Simulation summary

Within r²SCAN+rVV10, a free-standing (101) film of 6 cation layers cut from anatase (I41/amd) TiO2 (2×1 cell, bare, doped with 2 N for O and 1 O vacancy per 39 Å² cell, dopants in the second cation layer) (remark: not checked against measurements) is found to have a mean number of cations bound to N of 3, a mean bond length of N of 1.875 Å, a mean Bader charge of N of -1.36 e, a shortest distance from N to N of 2.52 Å, a shortest distance from N to O vacancy of 2.23 Å and a mean change in the bond vectors far from the dopants of 0.01 Å.